Mg5Zr4 (I4/mmm) by hybrid DFT (HSE06) -> E_f 0.01 eV atom⁻¹
KSc2NbO6 (R3) by MACE-MPA-0 (machine-learned potential) -> E_f -3.06 eV atom⁻¹
Hf5CoZn4 (P4/mmm) by r2SCAN+rVV10 -> E_f -0.23 eV atom⁻¹
Ca2Ir4ZnSi3 (P-4m2) by TPSS (remark: doubtful: it includes the strain energy of another functional's geometry) -> E_f -0.75 eV atom⁻¹
InGa4As3P2 (R3m) by DFT (r2SCAN) -> E_f -0.43 eV atom⁻¹
RhPdNi2Ge2 (P4mm) by RPA@r2SCAN -> E_f -0.43 eV atom⁻¹
Nb3Ru5Ni4 (Pmmm) by DFT-PBEsol -> E_f -0.23 eV atom⁻¹
Ba2Ca2As2O (I4/mmm) by MS-PBEl (remark: doubtful: it includes the strain energy of another functional's geometry) -> E_f -1.74 eV atom⁻¹
Nb3WTi2C6 (C2/m) by SevenNet-0 (machine-learned potential) -> E_f -0.58 eV atom⁻¹
Y2Pt4InGa (P-3m1) by SCAN (remark: doubtful: it includes the strain energy of another functional's geometry) -> E_f -1.19 eV atom⁻¹
MnRuRhGe (F-43m) by MACE-MPA-0 (machine-learned potential) -> E_f -0.37 eV atom⁻¹
RuWO5 (C2/c) by DFT (LDA) (remark: doubtful: it includes the strain energy of another functional's geometry) -> E_f -1.65 eV atom⁻¹
CaC4O4 (I41/amd) by BEEF-vdW -> E_f -1.27 eV atom⁻¹
MgCdZn4Te6 (Cm) by MACE-MPA-0 (machine-learned potential) -> E_f -0.56 eV atom⁻¹
PbPtN (P42/mmc) by AM05 (remark: doubtful: it includes the strain energy of another functional's geometry) -> E_f 0.38 eV atom⁻¹
HfVF6 (Fm-3m) by hybrid DFT (HSE06) (remark: doubtful: it includes the strain energy of another functional's geometry) -> E_f -3.77 eV atom⁻¹